Calculated properties

According to r2SCAN+U shifted to the HSE06 gap, CeNiPuO6 (P-31c) has a RI at 589 nm (polarization ⊥ c) of 2.64 and a refractive index at 589 nm for light polarized along c of 2.51.
At the r2SCAN meta-GGA level, Nb2W (Fmmm) shows a CIE 1976 lightness of 80, a colour parameter a* of 2, a b* coordinate in CIELAB colour space of 1 and a CIELAB chroma C* of 2.